DFT results

When an O atom (bonded to 1 In and 3 Ga at 1.92 to 2.19 Å) in amorphous InGaZnO4 (cooled at 270 K/ps) (defect-free, quenched sample 4) is calculated with DFT (r2SCAN) (remark: such values missed their lab check; a learned potential made the glass), the C_Q (e²qQ/h) of ¹⁷O is -1.37 MHz and the asymmetry ηQ of the quadrupole coupling tensor is 0.89.